r2SCAN run on Mo2Co5Ir [Amm2] finished: bulk elastic modulus = 238 GPa